Formula	Case	Functional	Remark	Highest net Hirshfeld spin carried by any one H atom bonded only to the central Sn	Hirshfeld spin population on the diisopropylamido ligand
gaseous SnH3(NiPr2)⁻	doublet, anion of: (diisopropylamido)trihydridotin	ωB97X-D3(BJ)	the ion is at best metastable	0.20	0.31